DFT results

dangling bond on a Ge atom back-bonded to three Ge atoms, with F added, near the interface between GeO₂ and Ge(001), located in Ge, interface 1 at a distance of 0.8 Å | hybrid DFT (HSE06) (remark: one site in one model; the site was built around H, so may be tight; a lower structure may be missing; not checked against measurements) | energy change on passivation, with atoms exchanged with F₂ molecules and the Fermi level at the centre of the germanium band gap (negative if energy is released) -3.23 eV | reaction energy for passivation by HF with release of 1/2 H₂ (EF at Ge mid-gap, negative = exothermic) -0.33 eV
interfacial N dangling bond backed by two Si and one Ga, with F added, in Si₃N₄ on the polar faces of Al₀.₂₅Ga₀.₇₅N, interface 1, a-Si₃N₄ on the metal face of Al₀.₂₅Ga₀.₇₅N(0001), 1.3 Å into the Si₃N₄ | HISS (remark: one site in one model; the site was built around H, so may be tight; a lower structure may be missing; the passivant doesn't stay bonded at the defect; the defect moves or rebonds away from this site; not checked against measurements) | passivation energy referenced to molecular F₂ (negative = exothermic, EF at mid-gap of Al₀.₂₅Ga₀.₇₅N) -1.99 eV | reaction energy of passivation by HF with 1/2 H₂ released (negative if exothermic), EF at mid-gap of Al₀.₂₅Ga₀.₇₅N 1.05 eV